Calculated properties

| compound | space group | case | functional | electron work function [eV] |
|---|---|---|---|---|
| vanadium rhenium nitride VReN3 | Cmcm, no. 63 | (041) face | r2SCAN | 4.5 |
| Y-Ru compound YRu2 | P63/mmc, no. 194 | (10-11) face | r2SCAN | 3.2 |
| SnGaScBa2O3 | P4/nmm, no. 129 | (101) face | r2SCAN | 2.8 |
| FeCoAl2 | I4/mmm | (112) surface | r2SCAN | 4.6 |
| zirconium nickel phosphide ZrNi3P3 | I4/mmm, no. 139 | (107) face, NM calculation | r2SCAN | 4.6 |
| Al2Lu2S2F7 | I4/mmm, no. 139 | (001) face | r2SCAN | 1.8 |
| rubidium niobium oxide RbNb2O4 | Amm2, no. 38 | (100) face | r2SCAN | 2.3 |
| Ni3Si | Pm-3m | (221) surface, no spin | r2SCAN | 4.7 |
| Ta-Pd compound TaPd3 | Pmmn, no. 59 | (101) face | r2SCAN | 4.8 |
| stumpflite (PtSb) | - | (21-30) face | r2SCAN | 4.7 |
| Sc5Te4Se4 | P2/m, no. 10 | (001) face | r2SCAN+rVV10 | 6.5 |
| Cd2Al2C | R-3m | (01-15) surface | r2SCAN | 4.0 |
| magnesium platinum gold boride Mg3Pt3Au2B | P-62m, no. 189 | (10-10) face | r2SCAN | 4.5 |
| K-Rh-Ga-Bi compound KRh4Ga2Bi2 | P4/mmm, no. 123 | (001) face | r2SCAN | 2.3 |
| CuPS | Pnma | (100) surface | r2SCAN | 4.4 |
| Ca-Au-Al compound CaAu8Al4 | I4/mmm, no. 139 | (100) face | r2SCAN | 4.2 |
| CoGaAl | Pnma | (010) surface, no spin | r2SCAN | 4.7 |
| zirconium beryllium carbide Zr2Be2C3 | R-3m, no. 166 | (01-15) face | r2SCAN | 3.8 |
| ZnCu2Ca2SrSi3 | Cmcm, no. 63 | (312) face | LDA | 3.9 |
| niobium boride Nb2B | I4/mcm, no. 140 | (103) face | r2SCAN | 4.0 |
| La-Mg-Ni-Cu compound La3Mg3Ni2Cu | P-62m, no. 189 | (10-10) face, NM calculation | r2SCAN | 2.5 |
| WIr6 | P63/m | (11-20) surface | r2SCAN | 5.0 |
| Ti3Au4N2 | P-3m1 | (0001) surface | r2SCAN | 4.9 |
| Pt-Cu compound PtCu | P4/mmm, no. 123 | (201) face | r2SCAN | 5.1 |
| Ti6Ge5 | Ibam | (100) surface | r2SCAN | 4.5 |
| Sc-Ni-Al compound ScNiAl | Imma, no. 74 | (121) face, NM calculation | r2SCAN | 3.9 |
| Ti-Re-Ga compound Ti2ReGa5 | P4/mmm, no. 123 | (201) face | r2SCAN | 4.5 |
| Nb3Si2Se6F6 | P321, no. 150 | (0001) face | r2SCAN+rVV10 | 5.1 |
| TaNi5Te2 | I4/mmm | (001) surface, no spin | r2SCAN+rVV10 | 4.8 |
| hafnium antimonide HfSb2 | I4/mcm, no. 140 | (110) face | r2SCAN+rVV10 | 4.6 |
| manganese tungsten silicide Mn2WSi | Fm-3m, no. 225 | (110) face, NM calculation | r2SCAN | 4.8 |
| IrPt3Si2 | I-42d | (101) surface | r2SCAN | 5.0 |